Simulation summary

Compound, Symmetry, Method, Remark, LiN3–NaN3 mixing energy (C2/m endmembers as reference) [meV/atom]
NaLiN6, P2/m, r2SCAN+D3(BJ), doubtful: it includes the strain energy of another functional's geometry, 12.37